## CuInTeS [Cc]
r2SCAN meta-GGA results
remark: doubtful: it includes the strain energy of another functional's geometry
E_mix (ref. CuInS2 and CuInTe2, both I-42d): 26.49 meV atom⁻¹

## In2Cu2TeS3 [#5]
HSE06 hybrid DFT results
remark: doubtful: it includes the strain energy of another functional's geometry
E_mix (ref. CuInS2 and CuInTe2, both I-42d): 29.77 meV atom⁻¹